Calculated properties

1. RbTaH6 in Pmmm, at 2.5 GPa: optB88-vdW calculated band gap 0.00 eV